Simulation summary

When Ru2ScTa [No. 123] is calculated with DFT-r2SCAN, the interband ε_2 at 0.5 eV is 28, the interband ε_2 at 0.75 eV is 31, the interband ε_2 at 1 eV is 24, the interband ε_2 at 1.25 eV is 22, the interband ε_2 at 1.5 eV is 21 and the interband ε_2 at 2 eV is 25. We ran DFT-r2SCAN on BInY3 [No. 221] and found that its interband ε_2 at 0.5 eV is 29, its interband ε_2 at 0.75 eV is 18, its interband ε_2 at 1 eV is 21, its interband ε_2 at 1.25 eV is 16, its interband ε_2 at 1.5 eV is 15 and its interband ε_2 at 2 eV is 9.6. When holmium dodecaboride [No. 225] is calculated with DFT-r2SCAN, the interband ε_2 at 3 eV is 9.2 and the interband ε_2 at 5 eV is 6.8. When Ba2Cu6GaPt [No. 166] is calculated with DFT-r2SCAN, the interband ε_2 at 3 eV is 7.8 and the interband ε_2 at 5 eV is 5.5. We ran DFT-r2SCAN on In3Pd4Sr2 [No. 64] and found that its interband ε_2 at 3 eV is 7.4 and its interband ε_2 at 5 eV is 4.6. When GeHfNb [No. 62] is calculated with DFT-r2SCAN, the interband ε_2 at 0.5 eV is 48, the interband ε_2 at 0.75 eV is 47, the interband ε_2 at 1 eV is 32, the interband ε_2 at 1.25 eV is 30, the interband ε_2 at 1.5 eV is 25 and the interband ε_2 at 2 eV is 20. We ran DFT-r2SCAN on Ge4Pt2Sr3 [No. 12] and found that its interband ε_2 at 0.5 eV is 41, its interband ε_2 at 0.75 eV is 27, its interband ε_2 at 1 eV is 12, its interband ε_2 at 1.25 eV is 10, its interband ε_2 at 1.5 eV is 10 and its interband ε_2 at 2 eV is 13. When Pd3Te2 [No. 72] is calculated with DFT-r2SCAN, the interband ε_2 at 0.5 eV is 70, the interband ε_2 at 0.75 eV is 51, the interband ε_2 at 1 eV is 36, the interband ε_2 at 1.25 eV is 25, the interband ε_2 at 1.5 eV is 21 and the interband ε_2 at 2 eV is 13.